Computed values

Formula, Symmetry, System, Theory, Remark, Density of states within about 0.2 eV of the Fermi level [states/eV per atom], Spin polarisation near the Fermi level [%]
Co2PtNi, "Amm2, no. 38", biaxially strained by -4.5% in the (100) plane, LDA, "doubtful: the average over energy may be far from the value at the Fermi level itself, and can even change the other way", 1.161, -49.59